Computed values

## monoclinic ZrO2 (P21/c), silver substitutional on zirconium, charge 0, spin 1/2, about C1 symmetry, nucleus: Zr with 7 O at 2.08 to 2.18 Å, 2.08 Å from the atom with the most spin
r²SCAN on HSE06 geometries results
remark: a lower, rearranged state exists; the isotropic part lacks core polarization; in a test radical the isotropic part was over 25% off the all-electron value
⁹¹Zr anisotropic hyperfine coupling constant b (A∥ = a + 2b): -0.52 MHz